First-principles data

We ran B3LYP-D4/C-PCM with no outer waters on aqueous [Sc(C6H5O2)(H2O)6]²⁺ (pentagonal bipyramidal, singlet, ligand bound by 1 phenolic O, protonated at phenolic O; ligand, in any protonation state: catecholate) and found that its bond length Sc–O(phenolic) is 1.918 angstrom, its minimum Sc–O(H2O) bond distance is 2.214 angstrom and its longest Sc–O(aqua) distance is 2.273 angstrom.